Calculations on MgCdSc3Ag in I4/mmm (-1% biaxial strain in the (110) plane) with PET-MAD-S 1.6 (machine-learned potential) yield an atomic volume of 21.3 Å³/atom.